## BiNaRb2F6 (Fm-3m)
r²SCAN results
modulus of rigidity: 19.3 GPa
Young's modulus (Y): 50 GPa

## manganese titanium nitride MnTi<sub>2</sub>N<sub>2</sub> (P4/nmm, no. 129)
r²SCAN results
maximum local magnetic moment: 2.65 μB
J<sub>s</sub>: 0.00 T
absolute spin polarisation at the Fermi level: 0.0 %
energy gain of the FM state over the most stable alternative spin configuration: -127 meV per magnetic atom

## RbBeB<sub>3</sub>O<sub>6</sub> (P1, no. 1)
r2SCAN+rVV10 results
D<sub>calc</sub>: 2.84 g/cm³
cohesive energy: 6.34 eV per atom

## gadolinium tantalum nitride GdTaN<sub>2</sub> (P6<sub>3</sub>/mmc, no. 194)
r²SCAN results
volume per atom: 12.3 Å³ per atom

## KNa2P (P63/mmc)
r2SCAN+rVV10 results
D<sub>calc</sub>: 1.75 g/cm³
decomposition energy ΔE<sub>d</sub> (compound minus competing phases): 90 meV per atom
cohesive energy: 2.04 eV per atom

## samarium magnesium antimonide SmMgSb (I4/mmm, no. 139)
r²SCAN results
remark: 4f moments left out
total magnetic moment per atom: 0.00 μB per atom

## W<sub>9</sub>B<sub>4</sub>P<sub>4</sub> (P-4m2, no. 115)
r²SCAN results
modulus of rigidity: 141 GPa
Young's modulus (Y): 364 GPa

## mercury tin fluoride HgSnF<sub>8</sub> (P-1, no. 2)
HSE results
calculated energy band gap: 1.73 eV

## SrZr(BO<sub>3</sub>)<sub>2</sub> (R-3, no. 148)
HSE results
Heyd–Scuseria–Ernzerhof (HSE06) bulk modulus B: 107 GPa
G<sub>HSE06</sub>: 49 GPa
elastic modulus E at the HSE06 level: 127 GPa

## Bi<sub>3</sub>Al<sub>2</sub>Te<sub>3</sub>I<sub>3</sub>Br<sub>6</sub> (Cm, no. 8)
r2SCAN+D4 results
formation enthalpy: -0.77 eV per atom

## rubidium chromium sulfide Rb<sub>3</sub>CrS<sub>4</sub> (Fmm2, no. 42)
r²SCAN results
formation enthalpy: -1.11 eV per atom

## sodium iron oxide Na<sub>3</sub>Fe<sub>5</sub>O<sub>8</sub> (P-4, no. 81)
r²SCAN results
D<sub>calc</sub>: 3.89 g/cm³
decomposition energy ΔE<sub>d</sub> (compound minus competing phases): 68 meV per atom
cohesive energy: 4.72 eV per atom

## RbCu4TeS2 (P4/mmm)
r²SCAN results
total magnetic moment per atom: 0.00 μB per atom

## Mn-Au compound Mn<sub>2</sub>Au (I4/mmm, no. 139)
r²SCAN results
formation enthalpy: -0.34 eV per atom

## Ti3Pt (Pm-3n)
r²SCAN results
maximum local magnetic moment: 0.42 μB
J<sub>s</sub>: 0.09 T
absolute spin polarisation at the Fermi level: 3 %
energy gain of the FM state over the most stable alternative spin configuration: -8 meV per magnetic atom

## AgAu(CN)4 (P2/c)
r²SCAN results
volume per atom: 19.6 Å³ per atom

## lutetium hafnium oxide Lu<sub>2</sub>Hf<sub>3</sub>O<sub>9</sub> (Cm, no. 8)
r²SCAN results
D<sub>calc</sub>: 10.04 g/cm³
decomposition energy ΔE<sub>d</sub> (compound minus competing phases): 47 meV per atom

## Tm-Mg-Ag-Al compound TmMgAg<sub>2</sub>Al<sub>2</sub> (C222<sub>1</sub>, no. 20)
r²SCAN results
remark: 4f moments left out
total magnetic moment per atom: 0.00 μB per atom

## BiRe2O6 (C2/c)
r²SCAN results
volume per atom: 12.2 Å³ per atom

## beta′-lithium nickel phosphate
r²SCAN results
total magnetic moment per atom: 0.00 μB per atom

## U2Co5B4 (Fmmm), compare: mixture
RPBE against the same mixture results
energy above the competing-phase mixture (RPBE): 54 meV per atom

## thallium cobalt trichloride (TlCoCl<sub>3</sub>) (P6<sub>3</sub>/mmc, no. 194)
r2SCAN+U results
maximum local magnetic moment: 2.66 μB
J<sub>s</sub>: 0.00 T
energy gain of the FM state over the most stable alternative spin configuration: -9.2 meV per magnetic atom

## Y-Cu-Ga compound YCuGa (P6<sub>3</sub>/mmc, no. 194)
r²SCAN results
volume per atom: 19.1 Å³ per atom

## Co-Ni-Pt compound CoNiPt<sub>2</sub> (P4/mmm, no. 123)
r2SCAN+rVV10 results
volume per atom: 13.2 Å³ per atom